| crystal | symmetry | system | theory | remark | D(E) averaged from about 0.4 eV below to about 0.4 eV above EF [states/eV per atom] |
|---|---|---|---|---|---|
| Ta2MoSi2C5 | P3m1 | Nb substituting for Ta (site 1 of 2), 12.5% Nb | optB88-vdW | - | 0.435 |
| AlB2 | P6/mmm | Mo substituting for Al, 1 in 24 | optPBE-vdW | doubtful | 0.131 |
| ordered Mg0.75Zn0.25Pt | C2/m | - | BEEF-vdW | - | 0.240 |
| CaLa2CoBi | P2/m | - | HSE12s | - | 0.483 |